First-principles data

Crystal & Space group & Case & Functional & Remark & γ_surf [J/m2] \\
\hline
ordered Mg0.5Zn0.5S & Pnma, orthorhombic & (010) slab, 7.3 Å film & HSE06 & doubtful: the cells may differ in a second way, such as a distortion that only some of them made, so their differences needn't come from the stated change & 0.4 \\